Compound, Symmetry, Theory, net spin moment [μB/atom]
Pt₅Si₂, No. 15, r²SCAN, 0.0
NiMnP₂O₇, No. 5, r2SCAN+U, 0.0
ordered BiSe₀.₅S₂.₅, No. 63, r2SCAN+rVV10, 0.0
BeB2, P6/mmm, r²SCAN, 0.0